Calculated properties

| Formula | Space group | Case | Method | Remark | Result |
|---|---|---|---|---|---|
| LiSi2N3 | Cmc2_1, No. 36 | neutral V_Si center, 36-atom cell, from the pure elements | r2SCAN+D4 | doubtful: it includes the strain energy of another functional's geometry | formation energy 11.71 eV |
| WMoSi4 | P2, No. 3 | neutral W_Mo center (site 2 of 3), 36-atom cell | GGA-PBEsol | - | computed electronic gap between occupied and empty levels 0.016 eV |
| Ge2N2O | - | (110)-oriented film, about 9 Å thick, with P for the outermost N | GGA-PBE | - | ionisation energy 5.51 eV |
| β-zirconium monosilicide | - | (110) face, 10.5 Å film | PET-OMAD-S (machine-learned potential) | - | γ_surf 2.37 J/m2 |